First-principles data

We ran rVV10 on neutral Re on the Se site (site 2 of 4) in Nb$_{2}$MoReSe$_{8}$ in #25 (24-atom simulation cell) and found that its DOS near E_F (about ±0.4 eV) is 0.424 states/eV per atom.
We ran WC on IrSn2 in Fm-3m and found that its DOS near E_F (about ±0.4 eV) is 0.455 states/eV per atom.
We ran r2SCAN+rVV10 on nickel incorporated on the copper sublattice (NiCu) in infinite-layer SrCuO2 in P4/mmm (sublattice concentration 1/8) (remark: doubtful: the run may have ended in a false, metastable or unconverged electronic or spin state) and found that its DOS near E_F (about ±0.4 eV) is 0.217 states/eV per atom, its spin polarisation of the electronic states near the Fermi level is -28.17 % and its cell spin magnetic moment is 1.859 Bohr magnetons.
We ran DFT-PBEsol on rhombohedral Ba6Pt2PdAu in R3 and found that its DOS near E_F (about ±0.4 eV) is 0.598 states/eV per atom.
We ran SG4 on thallium incorporated on the indium sublattice (TlIn) (2-fold site) in tetragonal IrIn3 in P42/mnm (sublattice concentration 1/24) and found that its DOS near E_F (about ±0.4 eV) is 0.316 states/eV per atom.
When Ta4N3 in Fmmm is calculated with DFT-r2SCAN, the DOS near E_F (about ±0.4 eV) is 0.296 states/eV per atom.
When sulfur incorporated on the boron sublattice (S_B) in AlB2-type VB2 (sublattice concentration 1/16) is calculated with DFT-HSE06, the DOS near E_F (about ±0.4 eV) is 0.338 states/eV per atom.
We ran DFT-PBEsol on orthorhombic TiWCoPt in Pmmm and found that its DOS near E_F (about ±0.4 eV) is 0.877 states/eV per atom.